Simulation summary

According to TASK on r²SCAN geometries, MgZnO2:H (space group Pmc2₁) with H substituting 3.12% of O, [H_O] = 1.3×10²¹ cm⁻³ (ordered alloy, periodic array of neutral dopants, site beside 2 Mg and 2 Zn, at the undoped r2SCAN lattice, site symmetry m, no spin-orbit coupling) (remark: the same calculation in HSE06 missed its lab check; another form is close in energy, and other methods may prefer it) has a calculated change in the band gap on doping (between the host-like band edges) of 0.140 eV.
According to r²SCAN on r²SCAN+rVV10 geometries, 2H-MoSe2:Te (P63/mmc, [Te] = 3.2×10²⁰ cm⁻³, 1% of Se sites) (bulk layered crystal, periodic array of neutral dopants, at the undoped r2SCAN+rVV10 lattice, no spin-orbit coupling) (remark: the same calculation in HSE06 missed its lab check) has a calculated change in the band gap on doping (between the host-like band edges) of -0.007 eV.
According to r2SCAN, β-Ga2O3:V (C2/m, [V] = 6.3×10²⁰ cm⁻³, on 1.67% of Ga sites) (periodic array of neutral dopants, site beside 6 O, at the undoped r2SCAN lattice, no spin-orbit coupling) (remark: not checked against measurements; other states lie between the host-like edges) has a calculated change in the band gap on doping (between the host-like band edges) of 0.052 eV.
According to r²SCAN on r²SCAN+rVV10 geometries, γ-polytype InSe (R3m) where P occupies 2% of the Se sites, dopant density 3.4 × 10²⁰ cm⁻³ (bulk layered crystal, periodic array of neutral dopants, site beside 3 In (in its layer's lower half, along z), at the undoped r2SCAN+rVV10 lattice, site symmetry 3m, no spin-orbit coupling) (remark: the same calculation in HSE06 missed its lab check; another form is close in energy, and other methods may prefer it) has a calculated change in the band gap on doping (between the host-like band edges) of -0.053 eV.
According to LAK on r²SCAN geometries, crystalline BP (F-43m) containing 3.12 Ge_P impurities per hundred P sites (1.3×10²¹ cm⁻³) (periodic array of neutral dopants, at the undoped r2SCAN lattice, no spin-orbit coupling) (remark: the same calculation in HSE06 missed its lab check) has a calculated change in the band gap on doping (between the host-like band edges) of -0.131 eV.
At the r2SCAN level, wurtzite CdS (P63mc) with Cl on 1.39% of the S sites (2.8×10²⁰ cm⁻³) (periodic array of neutral dopants, at the undoped r2SCAN+rVV10 lattice, no spin-orbit coupling) (remark: the same calculation in HSE06 missed its lab check) shows a calculated change in the band gap on doping (between the host-like band edges) of -0.015 eV.
At the TASK on r²SCAN geometries level, bulk BAs (F-43m) in which 1.56% of the arsenic sites are occupied by selenium (impurity density 5.7×10²⁰ cm⁻³) (periodic array of neutral dopants, at the undoped r2SCAN lattice, no spin-orbit coupling) (remark: the same calculation in HSE06 missed its lab check) shows a calculated change in the band gap on doping (between the host-like band edges) of -0.028 eV.
According to r²SCAN on r²SCAN+rVV10 geometries, 2H-MoS2 (P63/mmc) with Ti on 4.17% of the Mo sites (7.7×10²⁰ cm⁻³) (bulk layered crystal, periodic array of neutral dopants, at the undoped r2SCAN+rVV10 lattice, no spin-orbit coupling) (remark: not checked against measurements; its carriers just fill a band of the ordered array, and might be free in a random alloy) has a calculated change in the band gap on doping (between the host-like band edges) of -0.087 eV.
According to LAK on r²SCAN geometries, InAlP2 (P-4m2) with Cd on 6.25% of the Al sites (6.8×10²⁰ cm⁻³) (ordered alloy, periodic array of neutral dopants, at the undoped r2SCAN lattice, no spin-orbit coupling) (remark: the same calculation in HSE06 missed its lab check) has a calculated change in the band gap on doping (between the host-like band edges) of -0.019 eV.
At the TASK on r²SCAN+rVV10 geometries level, γ-polytype InSe (R3m) where Cl occupies 2% of the Se sites, dopant density 3.4 × 10²⁰ cm⁻³ (bulk layered crystal, periodic array of neutral dopants, site beside 3 In (in its layer's upper half, along z), at the undoped r2SCAN+rVV10 lattice, no spin-orbit coupling) (remark: the same calculation in HSE06 missed its lab check) shows a calculated change in the band gap on doping (between the host-like band edges) of -0.030 eV.
At the TASK on r²SCAN geometries level, wurtzite CdSe (P63mc) with I on 6.25% of the Se sites (1.1×10²¹ cm⁻³) (periodic array of neutral dopants, at the undoped r2SCAN+rVV10 lattice, no spin-orbit coupling) (remark: the same calculation in HSE06 missed its lab check) shows a calculated change in the band gap on doping (between the host-like band edges) of -0.072 eV.
According to HSE06 on r²SCAN geometries, diamond (Fd-3m) with B on 3.12% of the C sites (5.5×10²¹ cm⁻³) (periodic array of neutral dopants, at the undoped r2SCAN lattice, no spin-orbit coupling) (remark: this method missed its lab check) has a calculated change in the band gap on doping (between the host-like band edges) of -0.310 eV.